crystal	space group	experiment	theory	formation energy from the elements [eV atom⁻¹]
CaNp(PO$_{4}$)$_{2}$	C2	-	DFT-r2SCAN	-3.01
LiRu$_{3}$O$_{8}$	P2$_{1}$/c	-	DFT-r2SCAN	-1.23
Nb$_{3}$RuIr$_{2}$	Cmmm	-	DFT-r2SCAN	-0.45
LaZnBiO	P4/nmm	-	DFT-r2SCAN	-1.82
CaYGaGe	Amm2	-	DFT-r2SCAN	-0.77
HfTa$_{5}$Mn$_{6}$	Cmmm	-	DFT-r2SCAN	-0.10
Rb$_{2}$TiO$_{3}$	Cmcm	-	DFT-r2SCAN	-2.62
Zr$_{3}$NbN$_{3}$	Cmcm	-	DFT-r2SCAN	-1.60
Ti2InC	R-3m	-	DFT-r2SCAN	-0.77
Si	Cm	-	DFT-r2SCAN	0.09
Hg$_{2}$TeBr$_{3}$	P2$_{1}$/c	-	r2SCAN+rVV10	-0.47
Cs$_{3}$CaSn$_{2}$F$_{9}$	P$\bar{3}$m1	-	DFT-r2SCAN	-2.96
U$_{3}$Cu$_{3}$Sb$_{4}$	I$\bar{4}$3d	-	DFT-r2SCAN	-0.49
Zr$_{4}$Pt$_{2}$In$_{5}$	P2/m	-	DFT-r2SCAN	-0.65
Ca2LaPtO6	P21/c	-	DFT-r2SCAN	-2.39
TiTa2W3	P4/mmm	-	DFT-r2SCAN	-0.01
AcAu2Br8	I422	-	r2SCAN+rVV10	-0.91
LiTlIn$_{2}$I$_{4}$	P2/m	-	r2SCAN+rVV10	-0.71
Mn$_{3}$RhPt$_{4}$	Cmmm	-	DFT-r2SCAN	-0.58
AuP	Imma	-	DFT-r2SCAN	-0.16
BaMg$_{9}$Ag$_{3}$	C2/m	-	DFT-r2SCAN	-0.12
YMg$_{2}$Pt	Cmcm	-	DFT-r2SCAN	-0.76
CaTaF$_{7}$	P2$_{1}$/m	-	DFT-r2SCAN	-3.78
Eu4P2I3	P-3m1	-	r2SCAN+rVV10	-1.68
Cs$_{2}$Am$_{3}$O$_{6}$	C2/m	-	DFT-r2SCAN	-2.69
β-LiAl	Fd$\bar{3}$m	formation enthalpy = -48.1 kJ/mol (298 K)	DFT-r2SCAN	-0.19
BaMg$_{2}$ZnGa	I4mm	-	DFT-r2SCAN	-0.27
NaBiTeS	R3m	-	r2SCAN+rVV10	-0.75
FeNi$_{3}$	Pmmn	-	DFT-r2SCAN	-0.09
Sr$_{5}$Ga$_{2}$Bi	I4/mcm	-	DFT-r2SCAN	-0.62
MgVRh$_{2}$	P4/mmm	-	DFT-r2SCAN	-0.51
RbNa$_{2}$AgF$_{8}$	P$\bar{1}$	-	DFT-r2SCAN	-1.94